{"compound": "bismuthinite (Bi2S3)", "space_group": "Pnma", "system": "+3% biaxial strain in the (100) plane, other dimensions held", "expt.": "Bi2S3 (Pnma): smallest direct gap 1.7 eV (electrodeposited film)", "method": "CAM-B3LYP", "calculated direct gap Eg,dir [eV]": 4.652}
{"compound": "Al7PAs6", "space_group": "R3m", "method": "DFT-PBEsol", "calculated direct gap Eg,dir [eV]": 1.931}
{"compound": "Cu₄P₃S₄", "space_group": "P1̄", "system": "(001)-plane biaxial strain: -2.4%, cell clamped out of plane", "method": "DFT-HSE06", "calculated direct gap Eg,dir [eV]": 2.259}
{"compound": "LiH₃N₃C₃Se₃Cl", "space_group": "R3m", "system": "at a pressure of 8 GPa", "method": "GLLB-SC", "calculated direct gap Eg,dir [eV]": 1.904}